{"compound": "TaNi3AlGa", "space_group": "Pmmm", "system": "2 + 2 superlattice", "method": "r²SCAN", "mean distance from Ga to its 8 nearest neighbours [Å]": 2.468}
{"compound": "Co4Fe2AlGa", "space_group": "Pmmn", "system": "2 + 2 superlattice", "method": "GGA-PBEsol", "mean distance from Ga to its 8 nearest neighbours [Å]": 2.439}